## osmium monosilicide [Pm-3m]
PBEsol + non-self-consistent spin-orbit coupling on rescaled r²SCAN geometries results
remark: not checked against measurements
area-normalised bulk conductance in the ballistic limit ([010] direction, 300 K): 0.355 ×10¹⁵ S/m²